First-principles data

Formula	Symmetry	Case	Method	Result	measured
rock-salt MgSe	Fm-3m	+4.5% biaxial strain in the (110) plane	M06-HF	calculated min. direct gap 7.293 eV	unstrained MgSe (zinc blende, F-43m): band gap = 4.05 eV (300 K)
marcasite FeTe2	-	at 4.5 GPa	DFT (r2SCAN)	modulus of rigidity (Hill average) 88.87 GPa; E_VRH 213.7 GPa; Hill-averaged Poisson ratio 0.202; longitudinal wave speed c_L in a polycrystal 5.295 km/s; transverse sound velocity v_t of the polycrystalline aggregate 3.236 km/s	-